Computed values

| formula | space group | case | functional | bond length r(H–Ti) in the defect centre [Å] |
|---|---|---|---|---|
| wurtzite AlN | P63mc | Ti on Al's site next to interstitial H, charge 0, Cs symmetry | HSE06 at r²SCAN's lattice | 1.713 |